Computed values

Crystal & Space group & Case & Functional & Remark & Result \\
\hline
bixbyite In$_{2}$O$_{3}$ & No. 206 & iridium-on-indium substitution (Ir$_{In}$), 6-fold O-coordinated In site, mean distance 2.18 Å, total magnetic moment 2 μB for q = +2 and 1 μB for q = +1 & DD-r2SCAN & - & (2+/+) level relative to the valence band maximum 1.58 eV; (2+/+) level's depth below the conduction band minimum 1.94 eV \\
m-ZrO$_{2}$ & - & technetium-on-zirconium substitution (Tc$_{Zr}$), μ$_{tot}$(q = +1) = 2 μB, μ$_{tot}$(q = 0) = 3 μB & DD-r2SCAN & - & total mass-weighted distortion ΔQ (+1/0) 3.53 amu^½ Å; maximum atomic displacement between charge states +1 and 0 0.40 Å \\
wurtzite GaN & - & silicon–iron defect pair (Si$_{Ga}$–Fe$_{Ga}$), charge 0, C1 symmetry, local vibrational mode: the 8th highest of 8, in a phonon gap & r2SCAN & - & fraction of the mode's kinetic energy localized on the defect's Si atom 0.37; modal KE fraction (N neighbour, 1.74 Å from defect Si) 0.15; kinetic energy distribution (KED) fraction for the most strongly contributing of 3 N atoms located 1.79 Å from the defect Si 0.10; mode KE fraction on one nearby Ga 0.08; fraction of the mode's kinetic energy on an N atom 1.79 Å from the defect's Si (2nd largest fraction among 3 such atoms) 0.04; mode KE fraction on one nearby Fe 0.04 \\
H interstitial in low-density amorphous InGaZnO$_{4}$ (5.53 g/cm³) & - & S7 (168-atom structural model) & r2SCAN + transition-state theory & a learned potential made the glass; the activation energy is too high, to judge by measurements & base-10 logarithm of the defect diffusivity in cm²/s at 100 °C in the +1 charge state -15.4; base-10 logarithm of the defect diffusivity in cm²/s at 200 °C in the +1 charge state -12.4; base-10 logarithm of the defect diffusivity in cm²/s at 300 °C in the +1 charge state -10.5; base-10 logarithm of the defect diffusivity in cm²/s at 400 °C in the +1 charge state -9.1 \\
gaseous Ni(SiClF2)(tmeda)Cl & - & tmeda: tetramethylethylenediamine & ωB97M-V//ωB97X-D3(BJ) & - & 2S + 1 of the lowest-energy spin state 1 \\
complex formation step Ba(H$_{2}$O)$_{9}$²⁺ + Cl⁻ ⇄ BaCl(H$_{2}$O)$_{7}$⁺ + 2 H$_{2}$O in aqueous medium & - & - & ωB97M-V/SMD//B3LYP-D4 with 12 explicit outer waters & this method missed its lab check; the method's mean absolute error on like measurements is 2.5 log units; a structure keeps a stray imaginary mode & common logarithm of the equilibrium binding constant at 25 °C -2.2; standard Gibbs free energy of reaction at 25 °C 12.4 kJ/mol \\
tetragonal SrTiO3 & I4/mcm & Ag on Ti's site, charge -1, spin 1, about C1 symmetry, nucleus: O with 1 Ti at 1.84 Å, 1 Ag at 2.09 Å and 3 Sr at 2.57 to 2.77 Å, 2.09 Å from the atom with the most spin, mean of 3 alike & r2SCAN on HSE06 geometries & some of the distortion may be the host's own & quadrupolar coupling constant χ of oxygen-17 -3.71 MHz; Voronoi atomic spin population ρ 0.147 electrons \\
amorphous SiC:H dielectric whose H atomic fraction is 42% (represented by Si$_{40}$C$_{44}$H$_{60}$) & - & reaction Si-C + HBr → Si-Br + H-C of one molecule with one Si-C bond, single 1.9 Å bond chosen for low E$_{TS}$, 4 C around the attacked Si and 4 Si around the leaving C, whose other bonds make 84°, 104° and 136° with this one & PBE0-D3(BJ) on r2SCAN+rVV10 geometries & not checked against measurements; the glass is a bond-switching model; the molecule is no longer intact at the start & relative energy ΔE of the reactant complex (free gas + empty glass = 0) -0.18 eV \\